Calculated properties

amorphous phase of In-Ga-Zn-O with 3:1:2 cation stoichiometry, Zn atom (bonded to 5 O at 1.93 to 2.44 Å), pristine structure from quench run 3 by r²SCAN (remark: such values missed their lab check; a learned potential made the glass) => quadrupole coupling C_Q of ⁶⁷Zn -21.2 MHz, field-gradient asymmetry η 0.53
the gas-phase dissociative electron attachment e⁻ + InMeEt → InEt⁻ + CH3 by B2GP-PLYP-D3(BJ)//ωB97X-D3(BJ) (remark: not checked against measurements) => thermochemical threshold energy at 0 K 0.89 eV
hydrogenated amorphous SiCN with 21 atomic percent hydrogen (simulated as Si46N32C26H28), one N2 molecule, one simulation cell's bottleneck, Si8C4N4 ring, centered 1.53 Å from the closest atom of the pristine glass, closest contact N···H = 1.92 Å by r2SCAN+rVV10 (remark: the glass is a bond-switching model; for the intact gas, which may also react with the glass) => length of the hop over the barrier 5.2 Å, largest net move of an atom of the glass in the hop over the barrier 0.7 Å, barrier of that single hop from its shallower side (at coarser settings) 0.14 eV, barrier of that single hop from its deeper side (at coarser settings) 1.92 eV
isolated V⁰–In⁰ atom pair, zero of energy at infinitely separated atoms, lowest electronic state obtained by scalar-relativistic CCSD(T) (remark: not checked against measurements) => interaction energy (1.3 Å apart) 45.61 eV, interaction energy (1.4 Å apart) 30.54 eV, interaction energy (1.5 Å apart) 20.51 eV, interaction energy (1.8 Å apart) 5.828 eV, interaction energy (2 Å apart) 1.961 eV, interaction energy (2.2 Å apart) 0.153 eV
CHNH2 on Mo/N-terminated β-Mo2N(001) by rev-vdW-DF2 => shortest bond from adsorbate C to surface Mo 2.11 Å, shortest bond from adsorbate N to surface Mo 2.26 Å, C-H bond length within the adsorbate 1.11 Å, C-N bond length within the adsorbate 1.49 Å, N-H bond length within the adsorbate 1.03 Å
bare Si(100), with buckled dimers (p(2×2)), Si atom (bonded to 2 C and 2 Cl) of intact adsorbed SiMe2Cl2, coverage 0.85 per nm² by r2SCAN+rVV10 (remark: at best metastable, as a reacted form is lower) => bond length Si-C 1.84 Å, shortest bond length Si-Cl 2.05 Å, longest bond length Si-Cl 2.14 Å, height above the adsorbate-free surface's top heavy atom 3.3 Å
α-cristobalite SiO2(101) with 4.9 single silanols per nm², etch step (*O)2SiF2 + CHF3(g) → (*O)SiF3 + *OCHF2 (CHF3 breaking the Si-O back bond; once the site has reacted with 1 HF), 1.63 nm² cell by HSE06-D3(BJ)//r2SCAN+rVV10 (remark: not checked against measurements) => adsorption energy before reaction (negative if bound) -0.23 eV, reaction energy (from the separated reactants to the product) 0.13 eV, reaction energy (from the separated reactants to the product, at the best site found) -0.01 eV
bare NiAl(110) surface, surface Ni atom (bonded to 6 Al and 4 Ni, and to W of the adsorbate; 0.2 Å below the adsorbate-free surface's top heavy atom) beside reacted WCl6 (split into Cl4W (on Al and Ni) and 2 × Cl (on Al and Ni)), surface coverage 1.08 nm⁻² by PBEsol ΔSCF on r2SCAN+rVV10 geometries (remark: its lab check passed, but had no case like this; other products may be lower) => core-level Ni 2p3/2 binding energy (from the Fermi level, calibrated to one measured line) 853.49 eV, core-level Ni 2p3/2 binding-energy shift (relative to the substrate's own line) 0.62 eV
amorphous In-Zn oxide (In:Zn = 5:1), O atom (bonded to 4 In at 2.12 to 2.23 Å), defect-free, quenched sample 1 by HSE06 on r2SCAN geometries (remark: such values missed their lab check; a learned potential made the glass) => quadrupole coupling C_Q of ¹⁷O 1.21 MHz
*OSiO → *SiO + *O on TaSi2(10-12) (Si-terminated) by harmonic transition-state theory on r2SCAN+rVV10//rev-vdW-DF2 (remark: the same calculation in rev-vdW-DF2 missed its lab check on barriers) => log10 of the forward rate constant in s⁻¹ (200 °C) 7.5, log10 of the forward rate constant in s⁻¹ (300 °C) 8.5, log10 of the forward rate constant in s⁻¹ (400 °C) 9.1
Au2Be intermetallic [I4/mmm] by r2SCAN with spin–orbit coupling + Boltzmann transport (remark: the same calculation in r2SCAN missed its lab check) => phonon-limited resistivity at 295 K (along a) 9.58 μΩ cm, phonon-limited resistivity at 295 K (along c) 9.93 μΩ cm, phonon-limited resistivity at 295 K (averaged over directions) 9.70 μΩ cm
CH2CH(a) → CH2(a) + CH(a) on the rhodium (111) surface by optB88-vdW//rev-vdW-DF2 (remark: the same calculation in rev-vdW-DF2 missed its lab check) => activation barrier from the adsorbed reactant 0.93 eV
formation of cyclo[CCHCHCHCH]* and H* from a chemisorbed Cp ligand on Mo(110) by harmonic transition-state theory on RPBE//rev-vdW-DF2 => log10 of the forward rate constant in s⁻¹ (200 °C) 5.9, log10 of the forward rate constant in s⁻¹ (300 °C) 7.1, log10 of the forward rate constant in s⁻¹ (400 °C) 8.0, log10 of the backward rate constant in s⁻¹ (300 °C, per site at unit coverages) 3.9
Ru(CH2CHCHCH) adsorbed on Ru(0001) precovered with 11.8 O per nm², 1.02 nm² cell by RPBE//rev-vdW-DF2 (remark: the same calculation in rev-vdW-DF2 missed its lab check on clean surfaces) => formation energy (against Ru(s), CH4(g) and H2(g)) 6.75 eV
a parallel bilayer of InSe sliding from AbbA BccB to AbbA CaaC stacking, under a vertical pressure of 4 GPa, sites lettered from the bottom, anions in capitals by LDA (remark: the same calculation in r2SCAN+rVV10 missed its lab check) => width of a shear domain wall (Frenkel-Kontorova model) 1.80 nm
CoSi2 [Fm-3m], fluorite-type structure, in compression along [110], other stresses relaxed by r²SCAN (remark: past the first instability in r2SCAN) => transverse strain (perpendicular to the load and to [001], at 6% compressive strain) 0.9 %, transverse strain (perpendicular to the load and to [001], at 8% compressive strain) 1.3 %, transverse strain (perpendicular to the load and to [001], at 10% compressive strain) 1.8 %, transverse strain (perpendicular to the load and to [001], at 12% compressive strain) 2.5 %, transverse strain (perpendicular to the load and to [001], at 12.5% compressive strain) 2.7 %, transverse strain (perpendicular to the load and to [001], at 13% compressive strain) 3.0 %
thermal ALD of NiSi2 on Si-terminated NiSi2(111) from Ni(dmap)2, then Si2Cl6, then H2, doses: 10 Pa for 2 s then 100 Pa for 10 s then 100 Pa for 10 s, with 5 s purges, dmap: 1-dimethylamino-2-propoxide by a mean-field microkinetic model on RPBE//rev-vdW-DF2 (worse than guessing on published processes) (remark: this model missed its lab check; growth from the precursor alone may be false; the model has no sink for the precursor's carbon, so any that stays limits growth; some by-products' volatility is assumed; saturation is unsure, as dense layers rebuild the surface; no growth of NiSi2; that may be false, as this functional puts deposition too far uphill) => net Ni growth per cycle (100 °C) 0.00 atoms/nm², net Si growth per cycle (100 °C) 0.00 atoms/nm², net Ni growth per cycle (200 °C) 0.00 atoms/nm², net Si growth per cycle (200 °C) 0.00 atoms/nm², net Ni growth per cycle (300 °C) 0.00 atoms/nm², net Si growth per cycle (300 °C) 0.00 atoms/nm²
a-In-Ga-O (In:Ga = 3:1) containing an O_i defect, at a site where it rests at charge 0 as a peroxide ion, with O bonded to Ga at 2.03 Å, Ga at 2.03 Å, In at 2.22 Å, and O bonded to In at 2.25 Å, In at 2.29 Å by DD-PBE0 (remark: a learned potential made the glass; not checked against measurements, and a related check on crystals missed; a single hole may be bound too weakly; one site in one model) => effective correlation energy U -1.24 eV
Nb2B3 [Cmcm], r2SCAN structure, axes c < a < b by HSE06 + Boltzmann transport with a constant mean free path (remark: not checked against measurements) => transverse orbital magnetoresistance Δρ/ρ (averaged over three axes, with field times mean free path at 100 T nm) 2.0 %, transverse orbital magnetoresistance Δρ/ρ (averaged over three axes, with field times mean free path at 1000 T nm) 49 %, longitudinal orbital magnetoresistance Δρ/ρ (averaged over three axes, with field times mean free path at 100 T nm) 0.95 %, longitudinal orbital magnetoresistance Δρ/ρ (averaged over three axes, with field times mean free path at 1000 T nm) 18 %
otherwise Cl-covered Ge(001)-2×1, reaction SiH4(g) → SiH3* + H* (dissociative adsorption) at the two atoms of one dimer (bare Ge and bare Ge), 2.56 nm² cell by HSE06-D3(BJ)//r2SCAN+rVV10 with a ωB97M-V cluster correction (remark: r2SCAN+rVV10 missed its lab check on barriers) => transition-state energy (relative to the separated reactants) 0.19 eV, reverse barrier 1.99 eV
rock salt GaN with Mg on 12.5% of the cation sites and Ti on 12.5% of the cation sites, stress-free, one quasi-random Ga36Mg6Ti6N48 cell by r2SCAN+rVV10 (remark: not checked against measurements) => lattice constant a 4.230 Å
Ce-doped polar orthorhombic HfO2 (Pca2₁) with Ce on 12.5% of cation sites, film orientation (111), biaxial strain +2%, alloy model: one Hf28Ce4O64 SQS, domain state: single, tensor axes: 1 = long axis, 3 = P direction from the fluorite reference by r2SCAN+rVV10 (remark: not checked against measurements) => elastic constant C44 84 GPa, elastic constant C55 66 GPa, elastic constant C66 105 GPa
polar orthorhombic (Pca21) HfO2 with Gd on 3.12% of the cation sites, Sc on 3.12% of the cation sites and compensating vacancies on 1.56% of the O sites, stress-free, one quasi-random Hf30GdScO63 cell, lowest unconstrained path found for polarization reversal in 32 formula units by HSE06 on r2SCAN+rVV10 geometries (remark: not checked against measurements) => switching barrier 58.4 meV per formula unit
gaseous FeH2(CO)4, name: tetracarbonyldihydridoiron by ωB97M-V//ωB97X-D3(BJ) => Fe 3d share of the orbital emptied by vertical ionization 84 %, O 2p share of the orbital emptied by vertical ionization 9 %, C 2p share of the orbital emptied by vertical ionization 6 %, root-mean-square radius of the orbital emptied by vertical ionization 1.2 Å